First-principles data

| crystal | space group | case | method | remark | result |
|---|---|---|---|---|---|
| H-covered Si(001)-2×1 | - | reaction GaCH3(g) + H* → GaH(CH3)* (insertion in a surface bond) at a surface Ge atom next to Ge, 2.36 nm² cell | transition-state theory on rev-vdW-DF2//r2SCAN+rVV10 | not checked against measurements | log10 of the rate of crossing the barrier in s⁻¹ (from the gas at 1 Torr, per free site, 400 °C) 1.8; log10 of the rate of crossing the barrier in s⁻¹ (from the gas at 1 Torr, per free site, 600 °C) 2.0; log10 of the rate of crossing the barrier in s⁻¹ (from the gas at 1 Torr, per free site, 800 °C) 2.2; log10 of the rate of crossing the barrier in s⁻¹ (from the gas at 1 Torr, per free site, 1000 °C) 2.4; log10 of the rate constant of crossing the barrier in s⁻¹ (from the adsorbed state, 400 °C) 7.5; log10 of the rate constant of crossing the barrier in s⁻¹ (from the adsorbed state, 600 °C) 8.6 |
| unsupported 2-cation-layer Hf$_{0.5}$Zr$_{0.5}$O$_2$ (001) slab cleaved from the monoclinic P21/c phase | - | Hf and Zr in alternate planes, with 2 × (O replaced by 2 F) on each face per 27 Å² cell | HSE06 on r2SCAN+rVV10 geometries | not checked against measurements | magnitude of the difference between its faces' vacuum levels 0.05 eV |
| α-cristobalite SiO$_2$(101) with a single-silanol density of 4.9 nm⁻² | - | band of the O-H stretch of OH bonded to Hf (2 modes per cell) at the reacting site before the step O-Hf(NEtMe)(OH)2* + H2O → O-Hf(OH)3* + HNEtMe (earlier: Hf(NEtMe)4 binds at O-H and loses NEtMe as HNEtMe, then H2O replaces the grafted group's NEtMe with OH, releasing HNEtMe (twice)), 1.6 nm² cell | PBEsol | such values missed their lab check in r2SCAN+rVV10 | harmonic wavenumber (intensity-weighted mean) 3738 cm-1 |
| ruthenium (Ru) | P6$_3$/mmc, hexagonal | ordered alloy with zinc at a site fraction x = 1/16 on the ruthenium sublattice, neutral Ru15Zn cell of symmetry P-6m2, in tension along [0001], other stresses relaxed | r²SCAN | run without spin, though a magnetic state lies lower at the highest stress | true tensile stress (at 15% tensile strain) 31.2 GPa; true tensile stress (at 17.5% tensile strain) 29.9 GPa |
| pentatitanium trisilicide (Ti$_5$Si$_3$) | P6$_3$/mcm, hexagonal | vacancy-assisted gallium migration, on Ti's site, paired with a vacancy of Ti, rich limits set by the pure elements or spontaneous vacancies, ignoring other compounds | RPBE on r2SCAN geometries | the same calculation in r2SCAN missed its lab check; an upper bound; diffusion in real samples may be far faster | activation energy of diffusion with equilibrium vacancies (Ti-rich) 4.68 eV; activation energy of diffusion with equilibrium vacancies (Si-rich) 3.48 eV |
| oxygen vacancy (V_O) close to the interface of gallium-terminated GaAs(001) with Al$_2$O$_3$ | - | 0.1 Å into the amorphous Al2O3 from interface 2, the lower cation-terminated (001) face of GaAs against Al2O3, at a site bonded to 1 Al + 2 Ga | HSE06 | one site in one model; one charge is only metastable; this method missed its lab check; includes rebonding | vertical level above valence band of GaAs (charge +1 to 0) 0.67 eV; relaxation energy after the vertical transition (charge +1 to 0) 0.92 eV; mass-weighted displacement ΔQ between the charge states (+1/0) 5.5 amu^½ Å |
| a-Al$_2$SiO$_5$ | - | reaction Si-O + H2 → Si-H + H-O of one molecule with one Si-O bond, at one 1.64 Å bond picked as typical, with the attacked Si bonded to 4 O, and the leaving O to 1 Si and 2 Al at angles of 128° and 132° to the bond, in the product | r2SCAN+rVV10 | a learned potential made the glass; other bonds change too | Bader charge of the attacked Si 3.07 e; Bader charge of the leaving O -1.52 e; Bader charge of the molecule's attacking H -0.64 e; Bader charge of the transferred H 0.66 e |
| cubic cadmium telluride | - | missing cadmium atom paired with a missing cadmium atom (VCd–VCd), in its lowest form at each charge | DD-r2SCAN | the pair may not be bound; not checked against measurements | relaxation volume (charge -3, Fermi level at the valence band top) -49.2 Å³; relaxation volume (charge -3, Fermi level at the conduction band bottom) -89.4 Å³; slope of the formation energy with tensile biaxial strain in the (001) plane (charge -3, Fermi level at the valence band top, minimum over orientations) 80 meV/%; slope of the formation energy with tensile biaxial strain in the (001) plane (charge -3, Fermi level at the valence band top, maximum over orientations) 94 meV/%; slope of the formation energy with tensile strain under uniaxial stress along [110] (charge -3, Fermi level at the valence band top, minimum over orientations) 33 meV/%; slope of the formation energy with tensile strain under uniaxial stress along [110] (charge -3, Fermi level at the valence band top, maximum over orientations) 61 meV/% |
| surface step BH$_3$* + F* → BH$_2$* + HF* on an Rh(111) slab carrying 11.9 preadsorbed F atoms per nm² | - | 1.01 nm² cell | harmonic transition-state theory on rev-vdW-DF2 | this method missed its lab check on clean surfaces' barriers; only an estimate, as no saddle converged | log10 of the forward rate constant in s⁻¹ (200 °C, per site at unit coverages) 9.1; log10 of the forward rate constant in s⁻¹ (300 °C, per site at unit coverages) 9.8; log10 of the forward rate constant in s⁻¹ (400 °C, per site at unit coverages) 10.4 |
| an O dangling bond (backed by one Si) near the interface of SiO2 on Si0.75Ge0.25(110) strained to Si | - | 5.7 Å into the amorphous SiO2 from interface 1, total charge 0, reaction: O-H + H′2 → O-H′ + HH′ | HISS + transition-state theory with a kT/h prefactor | one path at one site in one model; the same calculation in HSE06 missed its lab check | log10 of the zero-point-corrected forward rate per second (at 125 °C) -24.5; log10 of the zero-point-corrected forward rate per second (at 400 °C) -9.0; log10 of the zero-point-corrected reverse rate per second (at 125 °C) -24.5; log10 of the zero-point-corrected reverse rate per second (at 400 °C) -9.0 |
| bare Au(111) | - | ordered monolayer of the amine C10H6F17N (R-NH2 → RNH2*, R = 1H,1H,2H,2H-perfluorodecyl), 3.43 molecules per nm², 1 per cell | rev-vdW-DF2 | this kind of calculation missed its lab check; such changes were mostly too negative; without the herringbone reconstruction | change in work function on coating -0.98 eV |
| Cl on O's site in amorphous In-Ga-Zn oxide (In:Ga:Zn = 2:1:1) | - | - | HSE06 (relaxed in HSE06) | a learned potential made the glass; not checked against measurements; a lower hop is often missed; one hop doesn't show how mobile it is | standard deviation over sites of the lowest single-hop barrier (charge +1, Cl moves to another place) 0.68 eV |
| cuprite (cuprous oxide) | - | phosphorus interstitial migration, path: the lowest for long-range travel, charge +1 | r²SCAN | a rival form or path lies close; not checked against measurements | migration barrier at a hydrostatic volume change of -1.5% 1.352 eV; migration barrier at a hydrostatic volume change of +1.5% 1.508 eV; migration barrier at -2% biaxial strain in the (001) plane in the most favourable orientation 1.392 eV; migration barrier at +2% biaxial strain in the (001) plane in the most favourable orientation 1.446 eV; migration barrier at -1% strain under uniaxial stress along [110] in the most favourable orientation 1.417 eV; migration barrier at +1% strain under uniaxial stress along [110] in the most favourable orientation 1.420 eV |
| niobium phosphide (NbP) | I4$_1$md, tetragonal | substrate-free layer, 1.09 nm thick, parallel to the (112) plane, 10 atomic layers, unlike faces with the top one Nb-terminated, with 3.4 H atoms/nm² adsorbed in an ordered layer on the top face | r²SCAN | magnetic here, unlike the bulk, perhaps spuriously | height of H above the film's highest atom 1.02 Å; shortest distance from adsorbed H to Nb 1.94 Å |
| a-In-Ga-O (cation ratio In:Ga = 1:5) | - | O atom (bonded to 2 Ga; to 1 In and 2 Ga without the defect; 3.68 Å from the defect) at interstitial H (charge +1; as a hydroxyl; nearest metals Ga at 2.4 Å, Ga at 2.5 Å, Ga at 2.7 Å, Ga at 2.7 Å and In at 3.5 Å) | LAK on r2SCAN geometries | such values missed their lab check; a learned potential made the glass; includes a lasting rearrangement of the glass; the sign means little, as η is near 1 | quadrupole coupling C_Q of ¹⁷O -4.52 MHz |
| a shorted capacitor of tetragonal (P42/nmc) Hf0.5Zr0.5O2 (100) between O-ended RuO2(100) electrodes | - | 8 cation planes thick, ordered alloy, clamped to the polar phase's lattice, pseudocubic indices, fourfold axis in the plane along the polar phase's long axis, rutile RuO2 strained to fit the film, abrupt single-domain model, at the wider of its two interfaces | r2SCAN+rVV10 | not checked against measurements; an electrode reconstructed; the film reconstructed here | areal density of contacts from the film's O to the electrode's Ru 7.6 per nm²; shortest length of contacts from the film's O to the electrode's Ru 1.94 Å; mean length of contacts from the film's O to the electrode's Ru 1.98 Å; areal density of contacts from the film's Zr to the electrode's O 3.8 per nm²; shortest length of contacts from the film's Zr to the electrode's O 2.04 Å; mean length of contacts from the film's Zr to the electrode's O 2.13 Å |
| O out-diffusion at the Pt(111) surface | - | the most weakly bound atom of an adsorbed layer of 10.6 O atoms/nm² (5 per cell), with the others left on the surface, from its most stable site up to 2.15 Å deep to that on the surface | RPBE + harmonic transition-state theory on rescaled rev-vdW-DF2 geometries and vibrations | not checked against measurements; the layer reconstructs the surface, and other reconstructions may be lower | log10 of the rate constant in s⁻¹ (200 °C) 3.9; log10 of the rate constant in s⁻¹ (300 °C) 5.5; log10 of the rate constant in s⁻¹ (400 °C) 6.7 |
| TiO2 | I41/amd | anatase structure, in tension along [100], other stresses relaxed | HSE06 on r2SCAN geometries | the same calculation in r2SCAN missed its lab check; in r2SCAN an instability sets in before the peak | ideal tensile strength (estimated at r2SCAN's peak strain) 24.4 GPa |
| zinc-blende ZnS(110), with one H2S for each top Zn, a third of them split into SH and H | - | band of the S-H stretch of hydrogen-bonded SH2 bonded to Zn (the higher in wavenumber of 2 such; one mode per cell) at the reacting site after the step S-H* + SiMe3(NMe2) → S-SiMe3* + HNMe2, 1.2 nm² cell | rev-vdW-DF2 | not checked against measurements; the product may have lower forms | infrared intensity (per cell, field normal to the surface) 0.0 km/mol |
| beta-silicon nitride | - | selenium atom occupying a nitrogen lattice site (SeN), 2c (on the threefold axis) N site, charge -1, no free-carrier scattering, 1e20 defects/cm³, averaged over directions | PBEsol (partly with r2SCAN force constants) + T-matrix and Boltzmann transport | the same calculation in r2SCAN missed its lab check on dopants that give free carriers; the defect's scattering is probably a little low; may not be converged in the phonon mesh; this method makes the pure crystal's conductivity far too high | added thermal resistivity at 300 K 10 m K/kW |
| ferroelectric orthorhombic hafnium oxide | - | missing oxygen atom paired with a titanium atom occupying a hafnium lattice site (VO–TiHf), charge +1, spin 1/2, on the O site with 4 Hf at a mean 2.18 Å, about C1 symmetry, nucleus: Ti with 6 O at 1.91 to 2.30 Å, part of the defect and with the most spin | HSE06 | not checked against measurements; the electron may be partly the host's own | quadrupole coupling eQVzz/h of ⁴⁷Ti -7.68 MHz; field-gradient asymmetry η 0.24 |
| the transition state of the gas-phase protolysis SiH2(CH3)(N(CH3)2) + H2 → SiH3N(CH3)2 + CH4 | - | singlet path | ωB97X-D3(BJ) | - | H-C distance (forming bond) 1.38 Å; H-C Mayer bond order (forming bond) 0.36 |
| a-In-Zn-O (cation ratio In:Zn = 5:1) | - | In atom (bonded to 5 O; 2.26 Å from the defect) at an O vacancy with one H 4.1 Å away (charge +1; as H on metal; the missing O was bonded to 4 In; the metals nearest to the vacant site are In at 2.2 Å, In at 2.3 Å, In at 2.5 Å, In at 2.7 Å and Zn at 2.9 Å) | r²SCAN | not checked against measurements; a learned potential made the glass; without the cell's charged background, about 0.2 eV higher per unit of positive charge; with the core hole its sign may differ | initial-state In 1s binding-energy shift (relative to its element's mean in the defect-free film) 0.09 eV; initial-state In 1s binding-energy shift (relative to the same atom without the defect) -0.03 eV |
| charge-compensated Lu-doped tetragonal Hf$_{0.5}$Zr$_{0.5}$O$_2$ (P42/nmc) with Lu on 6.25% of cation sites and vacancies on 1.56% of O sites | - | clamped to the polar phase's (111) plane at 0% biaxial strain, in its own lowest orientation, one quasi-random Hf15Zr15Lu2O63 cell | r2SCAN+rVV10 | this method missed its lab check | energy relative to the polar Pca21 film 26.1 meV per formula unit |